Compound	Case	Method	Remark	Result
amorphous indium gallium zinc oxide with an atomic ratio of In:Ga:Zn = 10:1:1	O atom (bonded to 2 In and 1 Ga; 3.19 Å from the defect) at an O vacancy (charge 0; the missing O was bonded to 3 In; nearest metals In at 1.4 Å, In at 2.1 Å, In at 2.2 Å, In at 3.2 Å and In at 3.6 Å)	r²SCAN	such values missed their lab check; a learned potential made the glass	C_Q(¹⁷O) 4.62 MHz; asymmetry ηQ of the quadrupole coupling tensor 0.50
aqueous cleavage of the Si-C bond of Si(OH)3-C2H5 (a cluster model of a low-k film, as made or after a plasma) by HF	3 further explicit waters, etchant at 1 mol/L, an alternative to the lowest path found, dissociative path	ωB97M-V/C-PCM//B3LYP-D4	this method missed its lab check; a structure keeps a stray imaginary mode	Gibbs energy of activation at 25 °C taken as the largest increase from the reactants or any preceding minimum 176.1 kJ mol⁻¹